formula, symmetry, system, method, remark, energy change ΔE on forming the pair from isolated defects [eV]
Ta6S11Br, P31m, near configuration, r2SCAN+D3(BJ)-ATM, "doubtful: the cells may differ in a second way, such as a distortion that only some of them made, so their differences needn't come from the stated change", 0.098